We ran r²SCAN on P_Al at the Σ5 (310)[001] STGB of CsCl-type RuAl (substituting for Al 0.9 Å from the boundary plane, one solute atom per 0.84 nm²) (remark: not checked against measurements) and found that its segregation energy from a substitutional site in bulk RuAl (negative if bound) is -0.04 eV.